Simulation summary

Task: estimate the rev-vdW-DF2//r²SCAN+rVV10 result for bis(cyclopentadienyl)dimethylhafnium adsorbed on amorphous MoO3 with 4.1 OH per nm² (a model of molybdenum's native oxide) (1.46 nm² cell) (remark: not checked against measurements; one patch of a glass that a learned potential made).
Answer: adsorption energy of the intact molecule, negative when bound -0.78 eV

Q: What does optB88-vdW//r²SCAN+rVV10 give for tricarbonyl(cycloheptatriene)molybdenum adsorbed on a full inhibitor layer of aniline (bound by aniline → C6H6N* + ½ H2; 2.0 per nm²) on bare W(110) surface (1.48 nm² cell) (remark: not checked against measurements)?
A: The adsorption energy of the intact molecule, negative when bound is -0.90 eV.

Q: What does rev-vdW-DF2//r²SCAN+rVV10 give for dicarbonyl(methylcyclopentadienyl)(nitrosyl)molybdenum adsorbed on bare C54-TiSi2(001) (1.57 nm² cell) (remark: not checked against measurements; the adsorbed molecule has a nearly broken bond; the slab has a lower form)?
A: The adsorption energy of the intact molecule, negative when bound is -4.21 eV.

Task: estimate the optB88-vdW//r²SCAN+rVV10 result for tetrakis(ethylmethylamido)hafnium adsorbed on a full inhibitor layer of butylphosphonic acid (bound by BuPO3H2 → PC4H10O3* + ½ H2; 5.4 per nm²) on bare Cu(111) (1.48 nm² cell) (remark: not checked against measurements).
Answer: adsorption energy of the intact molecule, negative when bound -0.83 eV

Task: estimate the optB88-vdW//r²SCAN+rVV10 result for diethylzinc adsorbed on a full inhibitor layer of (dimethylamino)trimethylsilane (bound by SiMe3(NMe2) + H* → SiC3H9* + C2H7N; 2.8 per nm²) on amorphous SiO2 with 4.1 OH per nm² (1.45 nm² cell) (remark: not checked against measurements; one patch of a glass that a learned potential made; the slab has a lower form).
Answer: adsorption energy of the intact molecule, negative when bound -0.70 eV

Task: estimate the rev-vdW-DF2//r²SCAN+rVV10 result for (cyclopentadienyl)tris(dimethylamido)hafnium adsorbed on a full inhibitor layer of pivalic acid (bound by tBuCOOH → C5H9O2* + ½ H2; 3.8 per nm²), less one molecule per cell, on bare Ru(0001) surface (1.57 nm² cell) (remark: not checked against measurements).
Answer: adsorption energy of the intact molecule, negative when bound -0.62 eV

Q: What does HSE06-D3(BJ)//r²SCAN+rVV10 give for HfCl4 adsorbed on a full inhibitor layer of 3-hexyne (bound by hexyne + H* → C6H11*; 2.5 per nm²), less one molecule per cell, on amorphous HfO2 with 6.7 OH/nm² (1.19 nm² cell) (remark: not checked against measurements; one patch of a glass that a learned potential made)?
A: The adsorption energy of the intact molecule, negative when bound is -2.00 eV.

Q: What does optB88-vdW//r²SCAN+rVV10 give for Mo(CO)6 adsorbed on a full inhibitor layer of ethanol (bound by EtOH → C2H5O* + ½ H2; 5.9 per nm²) on bare Mo(110) surface (1.54 nm² cell) (remark: not checked against measurements)?
A: The adsorption energy of the intact molecule, negative when bound is -0.57 eV.

Task: estimate the r²SCAN+rVV10 result for tricarbonyl(trimethylenemethane)ruthenium adsorbed on a full inhibitor layer of N,N-dimethylaniline (bound by PhNMe2 → C8H10N* + ½ H2; 2.2 per nm²), less one molecule per cell, on pristine (100) surface of TiN (1.78 nm² cell) (remark: not checked against measurements; its electronic state is in doubt).
Answer: adsorption energy of the intact molecule, negative when bound -1.05 eV

Q: What does HSE06-D3(BJ)//r²SCAN+rVV10 give for H2O adsorbed on a full inhibitor layer of acetic acid (bound by AcOH + OH* → C2H3O2* + H2O; 5.4 per nm²) on amorphous Al2O3 with 7.2 OH/nm² (1.11 nm² cell) (remark: r2SCAN+rVV10 missed its lab check on layers' densities and losses; one patch of a glass that a learned potential made; the slab has a lower form)?
A: The adsorption energy of the intact molecule, negative when bound is -0.89 eV.

Q: What does HSE06-D3(BJ)//r²SCAN+rVV10 give for dicarbonyl(methylcyclopentadienyl)(nitrosyl)molybdenum adsorbed on amorphous Si3N4 with 4.3×10¹⁴ cm⁻² NH2 and 4.3×10¹⁴ cm⁻² NH (1.16 nm² cell) (remark: not checked against measurements; one patch of a glass that a learned potential made; the slab has a lower form)?
A: The adsorption energy of the intact molecule, negative when bound is -1.00 eV.